At the N12 level, BaPdO3 (P63/mmc) (remark: doubtful) shows a hole effective mass mh* harmonically averaged over directions of 3.154 m_e. According to LAK, CeCo3B2 (P6/mmm) (+1% biaxial strain in the (0001) plane) has an electronic DOS in a window of about ±0.2 eV centered on the Fermi energy of 0.489 states/eV per atom. At the r2SCAN+D4 level, C2Cl4N3P (#63) (pressurized to 1 GPa) (remark: doubtful) shows a conduction-band effective mass of 3.51 m_e. At the rev-vdW-DF2 level, Ba2CoO2Cl2 (I4/mmm) (on the lattice of Sr2CoO2Cl2) shows an electronic DOS in a window of about ±0.2 eV centered on the Fermi energy of 0.438 states/eV per atom, a spin polarization near EF of -79.36 % and a maximum atom-resolved spin moment of 1.967 Bohr magnetons.